First-principles data

Calculations on B2 PbSe with r²SCAN (remark: doubtful) yield an average DOS within approximately ±0.4 eV of the Fermi level of 0.285 states/eV per atom.